DFT results

At the DFT-HSE06 level, Ge3P4 (#215) shows a volume of 20.3 Å³ per atom.
At the DFT-r2SCAN level, MgGaO(BO3) (#62) shows a density of 4.27 g/cm³, an energy above competing phases of -4 meV/atom and a cohesive energy of 5.71 eV/atom.
At the Boltzmann equation in the hybrid HSE06, with O's mass set to 64 level, LaCoPO (P4/nmm) (temperature: 300, mass of: O, mass: 64.0) (remark: without scattering by electrons or spins, k-mesh untested; metallic, and in good metals electrons carry most of the heat; the lattice part leaves out scattering by electrons, so may be too high) shows a mean lattice thermal conductivity at 300 K by the Boltzmann equation in HSE06, with one element's mass changed of 14.72 W/(m K), a lattice thermal conductivity in its best direction at 300 K by the Boltzmann equation in HSE06, with one element's mass changed of 19.70 W/(m K), a lattice thermal conductivity in its worst direction at 300 K by the Boltzmann equation in HSE06, with one element's mass changed of 4.77 W/(m K), a ratio of the best direction's lattice thermal conductivity to the worst's at 300 K by the Boltzmann equation in HSE06, with one element's mass changed of 4.13, a mean lattice thermal conductivity with one isotope of each element at 300 K by the Boltzmann equation in HSE06, with one element's mass changed of 14.75 W/(m K) and a lattice thermal conductivity along a at 300 K by the Boltzmann equation in HSE06, with one element's mass changed of 19.70 W/(m K).
At the DFT-HSE06 level, In2AlAs3 (#119) shows a calculated band gap of 1.13 eV.
At the DFT-HSE06 level, Gd2SiO5 (P21/c) shows a free path beyond which half of the heat is carried at 300 K by the Boltzmann equation in HSE06 of 17.8 nm and a share of the heat-carrying phonons' scattering that is by four-phonon collisions at 300 K by the Boltzmann equation in HSE06 of 9.0 %.
At the DFT-HSE06 level, AgCuAl2S4 (I-4) shows a calculated least direct gap of 3.04 eV.
According to DFT-r2SCAN, Cd2AsI (#122) (temperature: 300) has a lattice thermal conductivity in its best direction at 300 K by the Boltzmann equation in r2SCAN of 0.62 W/(m K), a mean lattice thermal conductivity with one isotope of each element at 300 K by the Boltzmann equation in r2SCAN of 0.60 W/(m K), a share of the heat-carrying phonons' scattering that is by four-phonon collisions at 300 K by the Boltzmann equation in r2SCAN of 33.9 %, a free path beyond which half of the heat is carried at 300 K by the Boltzmann equation in r2SCAN of 19.6 nm, a lattice thermal conductivity along a at 300 K by the Boltzmann equation in r2SCAN of 0.58 W/(m K) and a lattice thermal conductivity along b at 300 K by the Boltzmann equation in r2SCAN of 0.58 W/(m K).
According to DFT-r2SCAN, Li2NiGa (F-43m) has a resistivity at 300 K of 8.2 μΩ cm.
At the r²SCAN+rVV10 level, LuP3O9 (Cc) shows a net moment of 0.00 μB per atom.
According to DFT-r2SCAN, the Th3Cd2C (0 1 0) surface (#65) has a work function of 3.98 eV.
At the DFT-r2SCAN level, Y2GeP (#63) shows a density of 5.09 g/cm³, an energy above competing phases of 9 meV/atom, a cohesive energy of 5.30 eV/atom and a states at Fermi level of 0.32 per eV per atom.
According to DFT-r2SCAN, ZnInAsS (#160) has a density of 4.91 g/cm³, an energy above competing phases of 113 meV/atom and a cohesive energy of 3.00 eV/atom.
According to DFT-HSE06, InSbTe (#62) has a calculated least direct gap of 1.02 eV.
At the DFT-r2SCAN level, HfTi2O6 (#136) shows a volume of 11.1 Å³ per atom.
According to r²SCANh, wurtzite aluminium nitride (#186) has a calculated band gap of 5.67 eV. When it is measured, the band gap is 6.23 eV (300 K).
According to DFT-r2SCAN, MnSc4Se7 (#8) has a largest atomic moment of 4.36 μB, a magnetisation of 0.00 T and a lead of parallel spins over the best other order of -7 meV per magnetic atom.